First-principles data

crystal, space group, system, functional, remark, work function [eV]
(110)-oriented Ag₂Cu₃Al₈ surface, "Cmmm, orthorhombic", 13.7 Å slab, AM05, -, 4.09
(110)-oriented Pd₂GeSi surface, "P4mm, tetragonal", 19.3 Å slab, HISS, -, 4.77
(101̄0)-oriented ScRh₄Ga₃ surface, "R3̄m, rhombohedral", 3.7 Å slab, HSEsol, -, 4.40
(112̄0)-oriented TiTaZnC surface, "R3m, rhombohedral", 9.2 Å slab, GAM, -, 3.24
TiNb2, I4/mmm, "(100) surface, 11.4 Å film", HSE06, -, 3.56
(112̄0)-oriented ScAuSi surface, "P6̄m2, hexagonal", 6.3 Å slab, PBEsol, -, 4.38
(110)-oriented In₂Se surface, "C2/m, monoclinic", 7.8 Å slab, r2SCAN, -, 4.59
(110)-oriented Y₅NiAu₄ surface, "P4/mmm, tetragonal", 5.0 Å slab, HISS, -, 3.27
(112̄0)-oriented Zr₃Ta₂AlC₂ surface, "P3m1, trigonal", 4.7 Å slab, MGGAC, -, 3.54
Ta₂BSe₂, "R3̄m, rhombohedral", "2D sheet, 3 layers thick", HSE06+D3(BJ), doubtful, 5.32
CoNiCu2, R-3m, "(11-20) surface, 7.4 Å film", HSE06, "doubtful: the cells may be in different spin or electronic states, so their differences needn't come from the stated change", 4.24
(110)-oriented NiCu₂Zn₃ surface, "P4/mmm, tetragonal", 7.5 Å slab, LDA, -, 4.22
(001)-oriented Fe₄Al₃ surface, "I4/mmm, tetragonal", 9.8 Å slab, PBEsol, -, 3.74
Ni2SnSb, P-6m2, "(11-20) surface, 3.9 Å film", r²SCAN+rVV10, -, 4.66
SrCu2As2, -, "(100) film, about 11 Å thick (on the ordered crystal's own axes), with Ni for the outermost Cu", HSE06, -, 4.14
Zr₂TaSe₆, -, "neutral Ta-on-Zr antisite defect (Ta_Zr) in a sheet, 36-site supercell", PBEsol, -, 5.06